DFT results

Al(CH₃CH(CH₂)CH₃)2Cl/NiAl(100) (Al-terminated)
functional: rev-vdW-DF2
shortest bond from adsorbate Al to surface Al: 2.63 Å
shortest bond from adsorbate Cl to surface Al: 2.30 Å
Al-C bond length within the adsorbate: 2.00 Å
longest C-C bond length within the adsorbate: 1.53 Å
C-H bond length within the adsorbate: 1.15 Å
Al-Cl bond length within the adsorbate: 2.44 Å

AlCp adsorbed on Al-terminated Ni2Al3(10-11)
functional: rev-vdW-DF2
shortest bond from adsorbate Al to surface Al: 2.69 Å
longest Al-C bond length within the adsorbate: 2.40 Å
longest C-C bond length within the adsorbate: 1.43 Å

Al(CH3)3 adsorbed on Al-terminated Al3Ti(110) precovered with 17.1 Al per nm², 1.4 nm² cell
functional: rev-vdW-DF2
shortest bond from adsorbate Al to surface Al: 2.71 Å
shortest bond from adsorbate C to surface Al: 2.17 Å
longest Al-C bond length within the adsorbate: 2.20 Å

Al(CH3)2Cl adsorbed on Al-terminated RuAl(100) precovered with 1.9 dmbd per nm², 1.61 nm² cell, dmbd: 2,3-dimethylbutadiene
functional: rev-vdW-DF2
shortest bond from adsorbate Al to surface Al: 2.57 Å
shortest bond from adsorbate Al to surface Ru: 2.59 Å
shortest bond from adsorbate C to surface Al: 2.21 Å
shortest bond from adsorbate Cl to surface Al: 2.40 Å
longest Al-C bond length within the adsorbate: 2.19 Å
Al-Cl bond length within the adsorbate: 2.38 Å